Computed values

With PBEsol, we obtain for a (001)-oriented surface of Ti₅MnPt₆ (space group No. 71) (5.9 Å thick film) (remark: doubtful) a net magnetic moment of 0.2 μB/atom.
With LDA, we obtain for VMoSn₃Te₁₀ (space group No. 8) (remark: doubtful: the smearing may have much effect on the result) a net magnetic moment of 0.0 μB/atom.
Calculations on iron monoaluminide (space group No. 74) with SCAN+rVV10 yield a net magnetic moment of 1.1 μB/atom.
Calculations on a (110)-oriented surface of Hf₂ZrCo₃ (space group No. 123) (8.8 Å thick film) with PBEsol (remark: doubtful) yield a net magnetic moment of 0.1 μB/atom.
With PBEsol, we obtain for CsCl-type ErZn a net magnetic moment of 1.2 μB/atom.
Calculations on FeTaNbO₆ (space group No. 8) with LDA yield a net magnetic moment of 0.4 μB/atom.
With HSE06, we obtain for Ce₂Br₅ (space group No. 11) a net magnetic moment of 0.4 μB/atom.
With BEEF-vdW, we obtain for ScFeIrRh (space group No. 216) a net magnetic moment of 1.1 μB/atom.